Calculated properties

CoAgInBi in #31, uniaxially strained by -2.25% along [100], zero transverse strain | r²SCAN | average nearest-neighbor distance ⟨dNN⟩: 2.650 Å | minimum first-shell coordination distance d_min of In: 2.620 Å | longest center-to-vertex distance in the In coordination polyhedron: 2.808 Å
Pt5Al6 in Immm | PBEsol | enthalpy of formation: -0.93 eV/atom
TiAgSi₂ in #129, same cell size and shape as HfAgSi₂ | LAK | DOS within ~0.2 eV of EF: 0.495 states/eV per atom
MgCd₂Zn₃S₆ in #156, (112̄0)-plane biaxial strain: +2%, cell clamped out of plane | GW (G0W0 from PBE) | calculated direct band gap: 2.309 eV
ditantalum boride (Ta₂B) in #140 | r²SCAN (remark: doubtful: two programs disagree under PBEsol) | real refractive index (589 nm): 3.780 | extinction coefficient at 589 nm: 2.675 | extinction coefficient at 193 nm: 2.036
BiNi₂GaO₆ in #146, ε_biax = -1.2% in the (112̄0) plane | MACE-MPA-0 (machine-learned potential) | atomic volume: 11.1 Å^3/atom
Fe₃Al₂Si in #164 | LDA | DOS within ~0.2 eV of EF: 0.976 states/eV per atom | largest atomic spin magnetic moment: 0.000 μB | spin polarization near the Fermi level: -42.53 %
AlB2-type zirconium diboride, uniaxially strained by -2% along [11̄00] | r²SCAN | DOS within ~0.2 eV of EF: 0.098 states/eV per atom | strain-induced change in total energy: 7.232 meV/atom | uniaxial tensile stress (negative in compression): -11.51 GPa
CsScH₂P₂O₈ in #14, uniaxially strained by +3% along [100] | r²SCAN | lowest optical-branch frequency at the BZ center (negative for an imaginary mode): 36.11 cm-1 | average high-frequency dielectric constant: 2.711 | long-wavelength index of refraction (isotropic average): 1.646
W3Mo2Ru5 in P4/mmm | PBEsol | K0: 319 GPa
Zr₆PdSe₂ in #189, external pressure of 10 GPa | LDA | DOS within ~0.2 eV of EF: 0.570 states/eV per atom
Ag₂PdSn in #11, sheared by +4.5% between the [010] and [100] axes | r²SCAN | DOS within ~0.2 eV of EF: 0.332 states/eV per atom | strain-induced change in total energy: 1.123 meV/atom | shear stress σs: 0.477 GPa
Ba2I3Br in P-3m1 | r²SCAN | directionally averaged hole effective mass (harmonic mean): 0.794 m0
SrCa₃Pt₂Pd in #166, R3̄m ordering, 25% unlike pairs | PET-OMat-S (machine-learned potential) | enthalpy of formation: -0.74 eV/atom
Ba₂Au₃Sn₄As in #115 | r²SCAN+SOC | atomic volume: 26.5 Å^3/atom
Co₃Au₃Sn₂ in #6 | HSE06 | net spin moment: 0.00 μB/atom